bare GaAs(111)B-(2×2), reaction Zn(CH3)2(g) → ZnCH3* + CH3* (dissociative adsorption) at two atoms of one trimer (bare As and bare As), 1.66 nm² simulation cell / r2SCAN+rVV10 / R(Zn-As) in the transition-state geometry, new bond 3.23 Å / R(C-As) in the transition-state geometry, new bond 2.29 Å / R(Zn-C) in the transition-state geometry, bond broken 2.26 Å / minimum possible magnitude of the imaginary frequency at the saddle point 157 1/cm